Computed values

DFT (PBEsol) gives the (100) surface of Pt₄Ni₅ in I4/mmm, #139 (3.9 Å thick layer) a surface energy of 2.50 J/m².
MACE-MPA-0 (machine-learned potential) gives neutral V(Rh) (11-fold site) in SrRh₆SbAs₃ in P-6m2, #187 (33-atom host supercell, chemical potentials taken from the elemental phases) a formation energy of 1.13 eV.
DFT-LDA predicts that neutral Bᵢ in Hf₃Ti₂Pt₃ in P6₃/mcm, #193 (32-atom host supercell, chemical potentials taken from the elemental phases) (remark: doubtful: it includes the strain energy of another functional's geometry) has a formation energy of -1.09 eV.
vdW-DF2 gives N substituting for O in Hf2Zr2C3O in R-3m (1 in 4) a density of states within about 0.4 eV of the Fermi level of 0.275 states/eV per atom.
DFT (PBEsol) predicts that neutral V(In) in Mg₉In₄ in I4/m, #87 (39 atoms per supercell) has a density of states within about 0.4 eV of the Fermi level of 0.406 states/eV per atom.
HSE06 hybrid DFT predicts that the (001) surface of anticotunnite dilithium oxide (14.6 Å thick layer) has a surface energy of 0.62 J/m².
r2SCAN meta-GGA gives neutral V(Ru) in Zr₄RuPd in P4/mmm, #123 (24-atom host supercell, chemical potentials taken from the elemental phases) a formation energy of 1.91 eV.
r2SCAN meta-GGA gives Cr(Si) (site 3 of 4) in SnSi₂N₄ in Pm, #6 (substituted fraction x = 1/8) a substitution energy of 2.88 eV.
PET-OMat-S (machine-learned potential) predicts that neutral V(Co) (site 1 of 2) in IrRhCoAl₃ in Pmm2, #25 (48-atom host supercell, chemical potentials taken from the elemental phases) has a formation energy of 1.17 eV.
r2SCAN meta-GGA gives the (110) surface of V₃W in Fm-3m, #225 (10.6 Å thick layer) a surface energy of 2.85 J/m².
vdW-DF2 gives neutral V(Ni) in perovskite potassium trifluoronickelate (40 atoms per supercell) a net spin moment of the cell of 0.006 μB and a largest spin moment on one atom of 1.598 μB.
r2SCAN meta-GGA gives neutral V(Sn) (next to 6 Nb and 6 Sn) in TiNbCSn in P-6m2, #187 (32 atoms per supercell) a density of states within about 0.4 eV of the Fermi level of 0.476 states/eV per atom.
r²SCAN+SOC gives V₅Al in C2/m, #12 a density of states within about 0.4 eV of the Fermi level of 0.993 states/eV per atom.
HSE12s gives the (11-20) surface of chromium aluminium carbide in R-3m, #166 (8.4 Å thick layer) (remark: doubtful: it includes the strain energy of another functional's geometry) a surface energy of 1.43 J/m².
r2SCAN meta-GGA predicts that Pd2In in C2/m has a lattice constant a of 8.665 Å, a lattice constant b of 4.131 Å, a lattice constant c of 5.672 Å, a density of 11.00 g/cm³, a mean distance to the nearest neighbour of 2.755 Å and a β of the conventional cell of 102.9 °.
HSE06 hybrid DFT predicts that CrB-type scandium monosilicide in Cmcm, #63 has a density of states within about 0.4 eV of the Fermi level of 0.378 states/eV per atom.